Simulation summary

## (0001) beta-silicon nitride surface, thickness t = 7.2 Å
DFT (LDA) results
ionization potential: 5.99 eV

## MoPtS3Se in Pm, No. 6, isolated sheet, 1 monolayer
rVV10 results
remark: doubtful
ionization potential: 5.80 eV

## (110) zircon thorium germanate surface, thickness t = 12.8 Å
DFT-r2SCAN results
ionization potential: 7.33 eV

## corundum-type In2O3 in R-3c, (0001) surface, 4.9 Å film
HSE06@PBE results
ionization potential: 6.77 eV
experiment: In2O3 (Ia-3): ionisation energy = 8.15 eV

## (001) rutile stannic oxide surface in P4_2/mnm, No. 136, thickness t = 4.8 Å
DFT-r2SCAN results
ionization potential: 6.50 eV
experiment: SnO2 (P42/mnm): ionisation energy = 8.6 eV

## GaAl2P3 in P3m1, (11-20) surface, 3.9 Å film
DFT-PBEsol results
ionization potential: 5.88 eV

## geikielite (magnesium metatitanate) in R-3, No. 148, (0001)-oriented surface, thickness t = 18.5 Å
PBE+U results
ionization potential: 5.73 eV

## HfO2 in P-3m1, sheet, 3 layers
DFT-r2SCAN results
ionization potential: 8.22 eV

## molybdenum sulfide selenide in C2/m, No. 12, isolated sheet, 1 monolayer
r²SCAN+rVV10 results
ionization potential: 5.82 eV

## LiGaS2 in Pna21, (010) surface, 7.9 Å film
DFT (LDA) results
ionization potential: 6.54 eV

## (110) silicon surface, film thickness: 11.5 Å, termination: H
vdW-DF-cx results
ionization potential: 4.77 eV

## (11-20) MgZnSe2 surface in P3m1, No. 156, thickness t = 6.2 Å
HSE06+D4 results
ionization potential: 6.59 eV

## Sn4TeSSe2, isolated sheet
HSE06@PBE results
ionization potential: 3.96 eV

## (010) GaAl4As5 surface in Cm, No. 8, thickness t = 4.0 Å
DFT-r2SCAN results
ionization potential: 5.85 eV

## (100) Si5C3Ge2 surface in C2, No. 5, thickness t = 7.6 Å
RPBE results
ionization potential: 4.18 eV

## chromium(III) bromide in R-3, No. 148, isolated sheet, 1 monolayer
LAK results
ionization potential: 7.13 eV

## CdZnS2 in P3m1, (11-20) surface, 9.8 Å film
DFT-PBEsol results
ionization potential: 6.03 eV

## (11-20) MgIn2TiN4 surface in P-6m2, No. 187, thickness t = 5.3 Å
DFT-PBE results
ionization potential: 4.45 eV

## SnS in Pnma, (010) surface, 8.1 Å film
HSE06@PBE results
ionization potential: 5.49 eV
experiment: SnS (Pnma): ionisation energy = 4.71 eV (single crystal, 300 K, XPS)

## MgCd2O3 in P-3m1, (10-10) surface, 5.6 Å film
DFT (LDA) results
ionization potential: 5.97 eV

## CaLiAs in P-62m, (10-10) surface, 18.6 Å film
DFT-r2SCAN results
ionization potential: 3.06 eV

## (001) silver perrhenate scheelite surface, thickness t = 14.5 Å
PW91 results
ionization potential: 7.41 eV

## rhombohedral bismuth(III) selenide, isolated sheet, 3-layer-thick film
rev-vdW-DF2 results
ionization potential: 5.75 eV

## (11-20) 3R-silver indium oxide surface, thickness t = 4.9 Å
HSEsol results
ionization potential: 5.81 eV